Formula	Space group	Functional	CIELAB lightness	CIELAB a*	b*	C* value in CIELAB color space
NbPd5As	P4/mmm	r²SCAN	80	3	1	3
CuIrLaCa	Amm2	r²SCAN	78	-2	10	10
PbZr3O	Cmcm	r²SCAN	76	-1	4	4
WTiB3	Cmcm	r²SCAN	79	-1	3	3
Zn5RhNi4	P4/mmm	r²SCAN	80	0.00	10	10
InSc6As2Te3	C2/m	r²SCAN	65	2	-2	3
GaAu2Sr2	C2/m	r²SCAN	79	1	10	10
Pt7Ag	Fm-3m	r²SCAN	89	0.00	6	6
SnAu3Ba2Ge4	P-4m2	r²SCAN	79	-1	6	6
In5HfSc4	P4/mmm	r²SCAN	74	0.00	-1	1
AlY2Te	Cmcm	r2SCAN+rVV10	68	4	10	10
V2SrSbO8	C2/m	r2SCAN+U	44	-12	6	13
RhNi4La2Si3	P-4m2	r²SCAN	76	7	6	9
MgHf2	I4/mmm	r²SCAN	80	-1	3	3
Pt3Rh3V2	P-6m2	r²SCAN	87	-1	-1	1
MgAu10	C2/m	r²SCAN	86	9	26	27